DFT results

We ran HSE06@PBE on rhombohedral MgPbSSe (11-20) (R3m) (film thickness 6.1 Å) and found that its electron affinity is 3.6 eV.
When the (110) surface of CdZnTe2 (I-42d) (4.5 Å film) is calculated with HSE06@PBE, the calculated band gap is 2.9 eV.
When a two-dimensional crystal of monoclinic SnGeBi<sub>4</sub>Te<sub>8</sub> (C2/m) (2-layer-thick film) is calculated with rev-vdW-DF2, the mean distance to the nearest neighbour is 3.060 Å, the height between the outermost atoms is 25.12 Å and the mean spacing of the layers is 13.94 Å.
We ran rev-vdW-DF2 on a P substitutional on C (PC) (next to 6 Ta) in monoclinic Zr<sub>3</sub>Ta<sub>4</sub>C<sub>7</sub> (C2/m) (dopant: P, 14.3%) and found that its density of states within about 0.4 eV of the Fermi level is 0.309 states/eV per atom.
We ran DFT-LDA on the (100) surface of rutile VO2 (P42/mnm) (13.6 Å film) and found that its mean distance to the nearest neighbour is 1.834 Å, its distance between the film's outermost nuclei is 13.30 Å and its shortest distance between two atoms is 1.733 Å.
We ran PBE+D3(BJ) on As substituting for Te in Hf2SSe2Te (P3m1) (1 in 4) (remark: doubtful: the average over energy may be far from the value at the Fermi level itself, and can even change the other way) and found that its density of states within about 0.4 eV of the Fermi level is 0.219 states/eV per atom.
We ran AM05 on monoclinic ScInAl<sub>2</sub>O<sub>6</sub> (Cm) and found that its volume is 12 Å³/atom.
We ran DFT (PBE) on monoclinic Ta<sub>3</sub>NbV<sub>2</sub>AsP<sub>5</sub> (Cm) (remark: doubtful: it includes the strain energy of another functional's geometry) and found that its formation energy is -0.8 eV/atom.
We ran PET-MAD-S 1.6 (machine-learned potential) on trigonal K<sub>2</sub>GeF<sub>6</sub> (10-10) (film thickness 14.6 Å) and found that its surface energy is 0.3 J/m2.
We ran PBE+SOC on orthorhombic GaAl<sub>2</sub>PAs<sub>2</sub> (010) (Imm2) (film thickness 12.0 Å) and found that its calculated band gap is 1.1 eV.
We ran DFT (PBE) on a neutral Si vacancy (next to 1 C) in Si2CSn (R3m) (28-atom cell) and found that its calculated gap between filled and empty levels is 0.000 eV.
When trigonal Ba<sub>3</sub>ZrTi<sub>2</sub>O<sub>9</sub> (P-3m1) is calculated with DFT (PBEsol), the lattice constant a is 5.710 Å, the lattice constant c is 7.003 Å, the density is 6.239 g/cm³, the mean distance to the nearest neighbour is 2.155 Å and the mean distance from Ba to its 12 nearest neighbours is 2.857 Å.
When the (11-20) surface of NiAl (R-3m) (5.4 Å film) is calculated with DFT (PBEsol), the surface energy is 1.9 J/m2.
When tetragonal Ga<sub>2</sub>TaNbO<sub>8</sub> (I-42d) is calculated with DFT (PBEsol), the density is 6.155 g/cm³, the mean distance to the nearest neighbour is 1.964 Å, the lattice constant a is 5.397 Å, the lattice constant c is 20.05 Å, the mean distance from Nb to its 6 nearest neighbours is 1.972 Å and the mean distance from Ta to its 6 nearest neighbours is 1.973 Å.
We ran DFT (PBE) on monoclinic Ni<sub>2</sub>AuAg (010) (C2/m) (film thickness 4.2 Å) and found that its mean distance to the nearest neighbour is 2.527 Å, its distance between the film's outermost nuclei is 2.912 Å and its shortest distance between two atoms is 2.279 Å.
We ran DFT (PBEsol) on monoclinic GaAl<sub>3</sub>PSb<sub>3</sub> (Cm) and found that its hole mass (harmonic mean over directions) is 0.156 m_e, its shear modulus (Hill average) is 32.33 GPa, its Young's modulus (Hill average) is 82.03 GPa, its Poisson's ratio (Hill average) is 0.269 and its Vickers hardness (empirical estimate) is 4.882 GPa.